Calculated properties

Q: What does r²SCAN give for Rb2CdF2Cl2 in I4/mmm?
A: The atomic volume is 24 Å³ per atom.

Q: What does rVV10 give for AuPSeS in No. 1?
A: The atomic volume is 24 Å³ per atom.

Q: What does r²SCAN give for Hg4Cu in No. 139?
A: The atomic volume is 22 Å³ per atom.

Task: estimate the LDA result for YV2Sn2 in No. 139.
Answer: atomic volume 20 Å³ per atom

Task: estimate the PBEsol result for Fr2KSbH2F4 in I4/mmm (remark: without LO-TO splitting).
Answer: highest Γ-point phonon frequency 1165 cm-1

Q: What does r²SCAN give for ScTaP2 in No. 166?
A: The in-plane ρλ product is 13.64 10⁻¹⁶ Ω m² and the ρ0λ along c is 23.78 10⁻¹⁶ Ω m².

Task: estimate the PET-OMat-S (machine-learned potential) result for Hf2TiN in No. 71.
Answer: GH 69.70 GPa, Young's modulus (Voigt–Reuss–Hill average) 179.6 GPa, isotropic Poisson ratio (VRH) 0.288, longitudinal sound velocity vl (polycrystalline) 4.692 km/s, transverse elastic wave velocity in the polycrystal 2.560 km/s and θD from the mean sound velocity 334.9 K

Task: estimate the HSE06 result for Zn2STe in P3m1 (+2.4% biaxial strain in the (11-20) plane).
Answer: wavenumber of the lowest-lying optical phonon at the Brillouin zone centre (negative if imaginary) 30.14 cm-1

Q: What does PBEsol give for Ta2MoIr in No. 225?
A: The wavenumber of the lowest-lying optical phonon at the Brillouin zone centre (negative if imaginary) is 136.0 cm-1.

Task: estimate the r²SCAN result for SrCuSn2Si in No. 107.
Answer: crystallographic density Dx 6.018 g cm⁻³, average nearest-neighbor distance ⟨dNN⟩ 2.700 angstrom, lattice parameter a 4.687 angstrom, length of lattice vector c 10.47 angstrom and average distance from the Cu site to the atoms in its nearest-neighbour shell 2.326 angstrom

Q: What does PBEsol give for Al5N2As3 in No. 44 (same cell size and shape as Ga5N2As3)?
A: The theoretical bandgap energy is 0.0 eV.

Task: estimate the r2SCAN+D3(BJ)-ATM result for CuGaSeS in No. 9.
Answer: atomic volume 20 Å³ per atom